Computed values

Compound	System	Theory	d(Si–P) for the bond to the leaving group [Å]
first intermediate in the aqueous cleavage of the Si-P bond of SiH2(OH)-PH2 (a cluster model of phosphorus-doped silicon) by NH2O⁻	3 further explicit waters, etchant at 1 mol/L, associative path; at this point: adduct	B3LYP-D4/C-PCM	2.300